{"compound": "HfSeH2", "space_group": "R-3m, #166", "system": "under biaxial strain of -2% in the (0001) plane", "method": "HSE06+D3", "volume [Å3/atom]": 12.2}